First-principles data

Crystal  Space group  Case  Functional  Remark  Result
wurtzite GaN  P63mc  Mn on Ga's site next to O on N's site, charge +1, spin 2, about Cs symmetry, nucleus: N with 1 Mn at 1.93 Å and 3 Ga at 1.97 to 1.98 Å, 1.93 Å from the atom with the most spin  HSE  -  isotropic ¹⁴N hfcc -3.33 MHz; ¹⁴N anisotropic hyperfine constant b (A∥ = a + 2b) -1.70 MHz; C_Q(¹⁴N) 1.05 MHz; η_EFG 0.02; N↑ − N↓ in the atom's Voronoi cell -0.081 electrons; N_s↑ − N_s↓ in the atom's PAW sphere -0.007 electrons
h-BN  P63/mmc  N on B's site next to a vacancy of B, at the measured lattice, charge +1, spin 1, about C2v symmetry, nucleus: N with 1 N at 1.39 Å and 2 B at 1.47 to 1.48 Å, 1.39 Å from the atom with the most spin, mean of 2 alike  DD-PBE0 on HSE06 geometries  -  isotropic ¹⁴N hfcc -0.42 MHz; ¹⁴N anisotropic hyperfine constant b (A∥ = a + 2b) 2.66 MHz; C_Q(¹⁴N) 3.83 MHz; N↑ − N↓ in the atom's Voronoi cell 0.093 electrons
wurtzite AlN  P63mc  Zn on Al's site next to Zr on Al's site, charge -1, spin 1/2, about Cs symmetry, nucleus: N with 3 Al at 1.86 to 1.87 Å and 1 Zr at 2.26 Å, 2.26 Å from the atom with the most spin  HSE  -  isotropic ¹⁴N hfcc -2.77 MHz; ¹⁴N anisotropic hyperfine constant b (A∥ = a + 2b) 1.42 MHz; C_Q(¹⁴N) 0.30 MHz; η_EFG 0.34; N↑ − N↓ in the atom's Voronoi cell 0.050 electrons; N_s↑ − N_s↓ in the atom's PAW sphere -0.001 electrons
β-Ga2O3  C2/m  Li on Ga's site next to N on O's site, charge +1, spin 1, on the Ga site with 4 O at a mean 1.84 Å and the O site with 3 Ga at a mean 1.91 Å, about C1 symmetry, nucleus: N with 1 O at 1.27 Å, 1 Ga at 2.20 Å and 1 Li at 2.36 Å, part of the defect and with the most spin  DD-PBE0 on HSE06 geometries  -  isotropic ¹⁴N hfcc 30.5 MHz; ¹⁴N anisotropic hyperfine constant b (A∥ = a + 2b) -20.1 MHz; C_Q(¹⁴N) 2.02 MHz; N↑ − N↓ in the atom's Voronoi cell 1.402 electrons
beta-Si3N4  P63/m  Rh on Si's site, charge -1, spin 1, about C1 symmetry, nucleus: N with 2 Si at 1.67 to 1.68 Å and 1 Rh at 1.91 Å, 1.91 Å from the atom with the most spin  r2SCAN on HSE06 geometries  in a test radical the isotropic part was over 25% off the all-electron value  isotropic ¹⁴N hfcc 9.71 MHz; ¹⁴N anisotropic hyperfine constant b (A∥ = a + 2b) -2.55 MHz
Si2N2O  Cmc21  Cr on Si's site, charge +1, spin 1/2, about C1 symmetry, nucleus: N with 1 Cr at 1.75 Å and 2 Si at 1.77 Å, 1.75 Å from the atom with the most spin  PBEsol on HSE06 geometries  -  isotropic ¹⁴N hfcc -6.68 MHz; ¹⁴N anisotropic hyperfine constant b (A∥ = a + 2b) -2.91 MHz; C_Q(¹⁴N) 0.36 MHz; N↑ − N↓ in the atom's Voronoi cell -0.025 electrons
α-Al2O3  R-3c  Ca on Al's site next to N on O's site, charge -1, spin 1/2, about C1 symmetry, nucleus: N with 3 Al at 1.86 to 1.96 Å and 1 Ca at 2.31 Å, part of the defect and with the most spin  HSE  -  isotropic ¹⁴N hfcc 21.2 MHz; ¹⁴N anisotropic hyperfine constant b (A∥ = a + 2b) 39.4 MHz; C_Q(¹⁴N) 6.08 MHz; η_EFG 0.18; N↑ − N↓ in the atom's Voronoi cell 0.853 electrons; N_s↑ − N_s↓ in the atom's PAW sphere 0.019 electrons
hexagonal La2O3  P-3m1  Al on La's site next to N on O's site, charge 0, spin 1/2, on the O site with 6 La at a mean 2.73 Å, about Cs symmetry, nucleus: N with 5 La at 2.43 to 2.75 Å, part of the defect and with the most spin  r2SCAN on HSE06 geometries  this charge is never the stable one; in a test radical the isotropic part was over 25% off the all-electron value  isotropic ¹⁴N hfcc 40.6 MHz; ¹⁴N anisotropic hyperfine constant b (A∥ = a + 2b) 37.0 MHz
ordered Hf0.5Zr0.5O2  Pc  N-N pair (N_O–N_O), polar orthorhombic phase, Hf and Zr in alternate (001) planes, charge +3, spin 1/2, on the O site with 2 Hf and 1 Zr at a mean 2.11 Å and the O site with 2 Hf and 2 Zr at a mean 2.19 Å, about C1 symmetry, nucleus: N with 1 N at 1.17 Å, 2 Hf at 2.26 to 2.70 Å and 1 Zr at 2.42 Å, part of the defect and with the most spin  r2SCAN on HSE06 geometries  in a test radical the isotropic part was over 25% off the all-electron value  isotropic ¹⁴N hfcc 19.0 MHz; ¹⁴N anisotropic hyperfine constant b (A∥ = a + 2b) 24.5 MHz